First-principles data

Compound & Theory & Imaginary frequency of the transition state (absolute value) [cm-1] & Transition-state O-H bond length (bond being broken) [angstrom] & Transition-state As-Br bond length (bond being broken) [angstrom] & Interatomic distance between bromine and hydrogen in the transition state, for the bond that forms [angstrom] & Interatomic distance between arsenic and oxygen in the transition state, for the bond that forms [angstrom] \\
\hline
gas-phase reaction AsBr3 + H2O → AsBr2(OH) + HBr & PBE0-D3(BJ) & 436 & 1.171 & 3.014 & 1.727 & 1.908 \\